Calculated properties

compound  space group  method  remark  result
Nb₂B₃(010) on InGaO₃(101̄0)  -  r2SCAN+rVV10  this method failed a lab check: work of separation  work of separation 2.36 J/m²
Rh₂Si/BAs(110) Schottky contact  -  r2SCAN with HSE06 band edges  this method failed a lab check: a barrier's change between two contacts on one III–V crystal; this method failed a lab check: a barrier's change between two nitrides or other such compounds on Si or Ge  electron barrier 1.39 eV; hole barrier 0.368 eV
intermetallic BaMg₅Bi₄  No. 164  DFT-r2SCAN  -  energy given off on taking up solid Mg 0.00 eV per Mg atom; mass that the first step takes up as Mg 0.0 %
F-43m NbFeSb(110) on Fddd Ag2SeO4(011)  -  r2SCAN+rVV10  -  work of separation 2.54 J/m²; shortest distance across 1.97 Å; interface dipole -1.29 eV
MoSi₂(101) on La₂O₂Te(101)  -  r2SCAN+rVV10  this method failed a lab check: work of separation  work of separation 0.623 J/m²
GdNbO₄(010)/Ag₂SO₄(111) heterostructure  -  r2SCAN+rVV10 with HSE06 band edges  4f levels left out  valence offset (film less substrate) -1.69 eV; conduction offset (film less substrate) 0.331 eV
Hf₅Si₃/Si(110) Schottky contact  -  r2SCAN with HSE06 band edges  -  electron barrier 0.448 eV; hole barrier 0.671 eV
MgAu(110)/InF₃(101̄4), coincidence cell 4  -  r2SCAN+rVV10 with HSE06 band edges  this method failed a lab check: a barrier's change between two metals on one substrate  electron barrier 0.495 eV; hole barrier 5.94 eV
Rh(110) on AlAs(110), coincidence cell 2  -  r2SCAN+rVV10  this method failed a lab check: work of separation  work of separation 3.24 J/m²
R-3m Ti5Al2C3(0001) on P21/c Co2Al9(101)  -  r2SCAN+rVV10  -  work of separation 3.86 J/m²; shortest distance across 2.40 Å; contact potential 0.534 eV
MgPd gate on a-ZrO₂  -  DFT-r2SCAN  a learned potential made the glass  work function of the parted electrode 3.54 eV; unrelaxed work of separation 1.92 J/m²
LaCu₂(101̄1) on Ta(110)  -  r2SCAN+rVV10  -  work of separation 3.09 J/m²; shortest distance across 2.57 Å; contact potential -1.75 eV
LaRh(010) on CaMg₂Bi₂(0001)  -  r2SCAN+rVV10  -  shortest distance across 2.75 Å; interface dipole -0.530 eV
F-43m ZnS(100) on I-42m Ag2ZnSnS4(001)  -  r2SCAN+rVV10 with HSE06 band edges  -  valence offset (film less substrate) 0.382 eV; conduction offset (film less substrate) 2.46 eV
Pm-3m PrHg(110) on F-43m BAs(110)  -  r2SCAN+rVV10 with HSE06 band edges  this method failed a lab check: a barrier's change between two metals on one substrate; 4f levels left out  electron barrier 1.39 eV; hole barrier 0.364 eV
TmIn₃(111) on SrCu₂O₂(100)  -  r2SCAN+rVV10  this method failed a lab check: work of separation  work of separation 1.27 J/m²